1. monoclinic ZrO₂ (P21/c) with compensating vacancies on 3.12% of the O sites and 12.5 cat.% La successively filling adjacent cation planes perpendicular to the b axis of the polar phase, stress-free, Zr28La4O62 cell: hybrid DFT (HSE06) (remark: not checked against measurements) mean optical dielectric constant 4.44
2. tetragonal (P42/nmc) ZrO₂:Ba with Ba at a cation-site fraction of 3.12% and compensating V_O at an O-site fraction of 1.56%, clamped to the polar phase's (111) plane at 0% biaxial strain, in its own lowest orientation, one quasi-random Zr31BaO63 cell: DFT (r2SCAN) (remark: not checked against measurements) mean optical dielectric constant 5.02